Computed values

Task: estimate the r²SCAN result for a •Si≡Si_2O centre near the interface of Si(001)/SiO₂/Al:HfO₂ (0.6 Å beneath the top (001) surface of Si in contact with SiO₂, interface 1) (remark: one site in one model; the same calculation in HSE06 failed its lab check).
Answer: thermodynamic transition level ε(+1/0) relative to the Si valence band maximum 0.07 eV

Q: What does TASK give for an N dangling bond (backed by two Si) near the interface of Si3N4 on Si(001) (4.2 Å into the amorphous Si3N4 from interface 2) (remark: one site in one model; one charge is only metastable; the glass itself may hold the carrier; the same calculation in HSE06 missed its lab check)?
A: The thermodynamic transition level ε(0/-1) relative to the Si valence band maximum is -0.90 eV.